{"compound": "Sr2ZrO4", "space_group": "Pbam", "system": "(010) facet, 15.3 Å slab", "method": "mTASK", "ionization potential [eV]": 3.90}
{"compound": "SrCaRuH6", "space_group": "F-43m", "method": "WC", "energy of formation [eV per atom]": -0.75}
{"compound": "LaNiAu2", "space_group": "Cmcm", "system": "(001) facet, 7.5 Å slab", "method": "DFT-HSE06", "work function [eV]": 4.00}
{"compound": "dizirconium silicide (Zr2Si)", "space_group": "I4/mcm", "system": "point defect Pd_{Si}, substitution level 1/8", "method": "DFT-PBEsol", "density of states within about 0.4 eV of the Fermi level [states/eV per atom]": 0.735}
{"compound": "ZrRhGa", "space_group": "P-62m", "method": "AM05", "remark": "doubtful: the cell's symmetry or starting geometry may have kept it from a lower structure", "density of states within about 0.4 eV of the Fermi level [states/eV per atom]": 0.590}
{"compound": "ordered Ba0.5Sr0.5", "space_group": "I4_1/amd", "method": "DFT-HSE06", "calculated band gap [eV]": 0.00}
{"compound": "Ga3AlP3As", "space_group": "Pmm2", "system": "(010) facet, 9.7 Å slab", "method": "DFT (LDA)", "remark": "doubtful: it includes the strain energy of another functional's geometry", "surface energy [J/m²]": 0.95}
{"compound": "Ni5O8", "space_group": "C2/m", "system": "(100) surface, 4.5 Å film", "method": "PBEsol+SOC", "remark": "not the ground state", "electron affinity [eV]": 5.13}
{"compound": "Sb2S2Se", "space_group": "C2/m", "system": "neutral Se vacancy, 30-atom cell, from the pure elements", "method": "rVV10", "defect formation energy [eV]": 1.38}
{"compound": "Mg2PbSnTe4", "space_group": "P2/m", "method": "DFT-PBEsol", "volume [Å³ per atom]": 29.2}
{"compound": "SrCaNI", "space_group": "P6_3mc", "method": "DFT-HSE06", "calculated widest gap near the Fermi level [eV]": 3.087, "calculated gap between filled and empty levels [eV]": 3.087}
{"compound": "half-Heusler MgNiSb", "space_group": "F-43m", "system": "Cd substituting for Mg, 1 in 8", "method": "HSEsol", "density of states within about 0.4 eV of the Fermi level [states/eV per atom]": 0.350}
{"compound": "Al6P5Sb", "space_group": "C2", "method": "BEEF-vdW", "remark": "doubtful", "hole mass (harmonic mean over directions) [m_e]": 0.348}
{"compound": "Hf3Cu2Zn9", "space_group": "C2/m", "system": "neutral point defect Zn_{Hf} (18-fold site), calculated in a cell of 28 atoms", "method": "DFT-PBEsol", "density of states within about 0.4 eV of the Fermi level [states/eV per atom]": 0.420}
{"compound": "Y2TaNbO8", "space_group": "Cm", "system": "Mo substituting for Ta, 1 in 4", "method": "DFT-r2SCAN", "substitution energy [eV]": 4.11}
{"compound": "Hf2CoSi2", "space_group": "C2/m", "method": "DFT-r2SCAN", "density of states within about 0.2 eV of the Fermi level [states/eV per atom]": 0.604}
{"compound": "chalcopyrite zinc silicon nitride", "system": "point defect Al_{Zn}, substitution level 1/8", "method": "DFT-HSE06", "calculated widest gap near the Fermi level [eV]": 4.230, "calculated gap between filled and empty levels [eV]": 0.000}
{"compound": "MgAl2O4", "space_group": "Cmcm", "system": "H substituting for O (next to 4 Al), 1 in 40", "method": "r2SCAN+D3(BJ)-ATM", "net spin moment of the cell [μB]": 1, "largest spin moment on one atom [μB]": 0.098}
{"compound": "β-magnesium molybdate", "system": "point defect Ni_{Mo} (site 2 of 2), substitution level 1/4", "method": "BLYP", "calculated gap between filled and empty levels [eV]": 0.000}
{"compound": "SrCuMnGe2", "space_group": "I-4m2", "system": "(100) facet, 8.4 Å slab", "method": "HISS", "density of states within about 0.2 eV of the Fermi level [states/eV per atom]": 0.248, "spin polarisation near the Fermi level [%]": 80.38, "largest spin moment on one atom [μB]": 4.239}
{"compound": "Co2PdNi4", "space_group": "R-3m", "method": "DFT-PBEsol", "bulk modulus [GPa]": 225}
{"compound": "In3PAs2", "space_group": "P-3m1", "system": "(10-10) facet, 10.2 Å slab", "method": "MACE-MPA-0 (machine-learned potential)", "surface energy [J/m²]": 0.48}
{"compound": "Cs2KInCl6", "space_group": "Fm-3m", "method": "HSEsol+SOC", "calculated smallest direct gap [eV]": 4.909}
{"compound": "WAlO4", "space_group": "C2/m", "system": "point defect Pd_{Al}, substitution level 1/8", "method": "DFT-HSE06", "calculated widest gap near the Fermi level [eV]": 0.856, "calculated gap between filled and empty levels [eV]": 0.000}
{"compound": "Sc4AsTe4", "space_group": "C2/m", "method": "DFT-PBEsol", "bulk modulus [GPa]": 54}
{"compound": "MgHg4STeSe3", "space_group": "Pm", "method": "DFT-PBEsol", "volume [Å³ per atom]": 28.9}
{"compound": "CoCuAl2", "space_group": "Fm-3m", "method": "SevenNet-0 (machine-learned potential)", "energy of formation [eV per atom]": -0.41}
{"compound": "Ca3IrAl3Si2", "space_group": "P-62m", "method": "PET-OMAD-S (machine-learned potential)", "elastic constant C44 [GPa]": 77.81, "Poisson's ratio (Hill average)": 0.192, "longitudinal speed of sound in a polycrystal [km/s]": 6.013, "transverse speed of sound in a polycrystal [km/s]": 3.711, "elastic Debye temperature [K]": 454.1}
{"compound": "MoCo2Ni", "space_group": "I-4m2", "system": "Fe substituting for Mo, 1 in 9", "method": "DFT-r2SCAN", "remark": "doubtful: it includes the strain energy of another functional's geometry", "substitution energy [eV]": -0.51}
{"compound": "Ta3Si2", "space_group": "P4/mbm", "method": "MS-B86bl", "volume [Å³ per atom]": 15.6}
{"compound": "YAlSi", "space_group": "I41md", "method": "WC", "density of states within about 0.2 eV of the Fermi level [states/eV per atom]": 0.132}
{"compound": "NaYSSe", "space_group": "R3m", "system": "(11-20) surface, 4.0 Å film", "method": "HISS", "calculated band gap [eV]": 4.16}